Computed values

r2SCAN predicts that the (100) surface of orthorhombic CsOH·2H₂O in Pca2₁, orthorhombic (top layer OH, then H and OH, from the bulk band edges) has an electron affinity of 1.3 eV.
r2SCAN with HSE06 band edges predicts that a P-on-S substitution (P_S) in 10H-zinc sulfide (Wyckoff 2b, x = 1/3, y = 2/3, z = 0.88, at the chemical potential limit most favourable to the defect) has a formation energy with Fermi level in mid gap of 0.64 eV.
r2SCAN predicts that the (101̄0) surface of AlB2-type molybdenum diboride (top layer half a plane of Mo, then B) has a work function of 4.3 eV.
HSE06 predicts that an In vacancy (V_In) in cubic indium phosphide in F4̄3m, cubic (remark: v_In(0) can rearrange into a lower defect; the host may rearrange around v_In(0); v_In can rearrange into a lower defect; shallow levels aren't counted) has a highest stable charge of 0 e.
r2SCAN gives the (0001) surface of Dy5Tl3 in P63/mcm (ending in 2 Dy over Dy3Tl3) a work function of 2.5 eV.
HSE06 gives an O interstitial (Oᵢ) in orthorhombic lithium tantalate in Pnma, orthorhombic a transition level above valence band (+2/0) of 1.18 eV, a transition level below conduction band (+2/0) of 3.06 eV, a transition level above valence band (0/-2) of 2.27 eV and a transition level below conduction band (0/-2) of 1.97 eV.
HSE06 predicts that a Ti-on-Ta substitution (Ti_Ta) in wolframite indium tantalate in P2/c, monoclinic has a transition level above valence band (+3/+2) of 0.77 eV, a transition level below conduction band (+3/+2) of 4.53 eV, a transition level above valence band (0/-1) of 1.12 eV, a transition level below conduction band (0/-1) of 4.18 eV, a transition level above valence band (-1/-2) of 5.17 eV and a transition level below conduction band (-1/-2) of 0.13 eV.
r2SCAN with HSE06 band edges predicts that a F-on-O substitution (F_O) in tetragonal dysprosium niobate (at the allowed chemical potentials that minimize its formation energy) has a formation energy with Fermi level at valence band top (charge +1) of -3.05 eV, a formation energy with Fermi level at valence band top (charge 0) of 1.07 eV and a formation energy with Fermi level at valence band top (charge -1) of 6.52 eV.
r2SCAN with HSE06 band edges gives a P vacancy (V_P) in triclinic PtSi₃P₂ in P1, triclinic (at (0.94, 0.56, 0.6) on Wyckoff site 1a, growth optimized to form this defect) a formation energy with Fermi level in mid gap of 2.55 eV.
r2SCAN with HSE06 band edges gives interstitial O in inverse spinel MgGa2O4 in Imma (in the growth that favours it most) (remark: further charges may be stable) a formation energy with Fermi level in mid gap of 3.73 eV.
r2SCAN predicts that the (11-20) surface of In6Bi in R-3 (ending in In over In and In) has a work function of 3.9 eV.
r2SCAN+rVV10 gives tetragonal Ba₂NiRuSi₂ in P4̄m2, tetragonal a layer strain when freed of 0.3 %, a layer spacing in the crystal of 9.97 Å and a shortest contact between layers of 4.98 Å.
HSE06 predicts that the N-vacancy pair (N_O–V_La) in A-type lanthanum oxide has a metastable transition level above valence band (+3/+2) of 1.42 eV, a metastable transition level below conduction band (+3/+2) of 3.89 eV, a metastable transition level above valence band (-1/-2) of 2.78 eV, a metastable transition level below conduction band (-1/-2) of 2.52 eV, a metastable transition level above valence band (-2/-3) of 2.63 eV and a metastable transition level below conduction band (-2/-3) of 2.68 eV.
r2SCAN gives the In-In pair (In_Hf–In_Hf) in monoclinic hafnium oxide a transition level above valence band (0/-2) of 0.44 eV.
r2SCAN predicts that the N-Ga pair (N_O–Gaᵢ) in beta-gallium oxide has a metastable transition level above valence band (+3/+2) of -0.40 eV and a metastable transition level above valence band (+1/0) of 2.85 eV.
r2SCAN gives the (010) surface of NiSi in Pmmn (ending in half a plane of NiSi over NiSi) a work function of 4.9 eV. In the lab, NiSi (Pnma) shows a work function of 4.82 eV.
r2SCAN predicts that the (101̄1) surface of trigonal HfNb₂C₃ in P3̄m1, trigonal (top layer half a plane of C, then Nb, C and Hf) has a surface energy of 2.4 J/m².
r2SCAN with HSE06 band edges gives a Lu-on-Ge antisite (Lu_Ge) in triclinic lutetium pyrogermanate in P1̄, triclinic (atomic position 2i: 0.23, 0.94, 0.35) a unpaired electrons (charge +2) of 1, a unpaired electrons (charge +1) of 0.00, a unpaired electrons (charge 0) of 1 and a unpaired electrons (charge -1) of 0.00.
r2SCAN+rVV10 predicts that triclinic calcium metaborate tetrahydrate in P1̄, triclinic has a layer electron affinity of 1.45 eV, a layer thickness between outermost nuclei of 6.25 Å, a layer spacing in the crystal of 6.10 Å and a shortest contact between layers of 1.70 Å.
r2SCAN predicts that cubic YbTl in Pm3̄m, cubic has a nearest neighbours (Yb–Tl) of 3.29 Å.
r2SCAN gives the (010) surface of orthorhombic lithium dihydrogen phosphite in Pna2₁, orthorhombic (top layer H, then H (out of Li₂H₂), PO, O, O, H, Li₂H (out of Li₂H₂) and O) an outer atoms move out from slab middle (H) of 0.10 Å.
r2SCAN gives the (110) surface of YFeNi4 in Cmmm (ending in Ni over FeNi) a work function of 4.7 eV.
RPA+ on HSE06's orbitals predicts that Cl migration by the interstitial mechanism in Sc2O3 (bixbyite, charge -1) (remark: In r2SCAN a form with the displaced host atom further from the guest, or the host further rearranged, lies up to 0.6 eV below the lowest compact form; this method missed its lab check) has a migration barrier (in all three dimensions) of 1.85 eV.
r2SCAN with HSE06 band edges gives interstitial H in Ca5ZnO6 in C2/m a zero phonon line (hole capture at charge -1) of 3.26 eV, a relaxation energy (hole capture at charge -1) of 1.82 eV, an emission peak if radiative (hole capture at charge -1) of 1.44 eV and an emission width at 300 K (hole capture at charge -1) of 0.81 eV.
r2SCAN+rVV10 with HSE06 band edges predicts that a F-on-S substitution (F_S) in orthorhombic Cd₂ZnSe₂S in Cmc2₁, orthorhombic has an emission width at 300 K (hole capture at charge -1) of 0.38 eV.
r2SCAN+rVV10 gives the (100) surface of CrO2F2 in P21/c (ending in F over F and Cr, from the bulk band edges) an electron affinity of 6.0 eV.
r2SCAN predicts that the (110) surface of monoclinic palladium diphosphide in C2/c, monoclinic (top layer half a plane of P, then P and Pd, from the bulk band edges) has an ionization potential of 5.6 eV.
r2SCAN+rVV10 with HSE06 band edges gives Pb on Tl's site in Tl2TeO3 in P21/c (site 4e at 0.0 0.23 0.39, in the growth that favours it most) a formation energy with Fermi level in mid gap of 0.19 eV.
r2SCAN predicts that the (001) surface of Bi2GaO5 in C2/c (ending in Bi over O) has a surface energy of 0.5 J/m².
r2SCAN+rVV10 gives monoclinic CaZn₂Cl₆ in C2/m, monoclinic an exfoliation energy of 10.9 meV/Å², an exfoliation energy of 29 meV/atom, an exfoliation energy from a better stacking of 12.7 meV/Å² and a layer ionisation energy of 7.97 eV.
r2SCAN gives the (101̄4) surface of rhombohedral ScGa(BO₃)₂ in R3̄, rhombohedral (top layer O, then O and ScGaB₂O₂) an outer atoms move out from slab middle (O) of -0.08 Å.
r2SCAN predicts that a random alloy of CuIn₀.₇₅Ga₀.₂₅Se₂ in I4̄2d, tetragonal has a mean nearest neighbour distances (In–Se) of 2.61 Å and a mean nearest neighbour distances (Ga–Se) of 2.45 Å.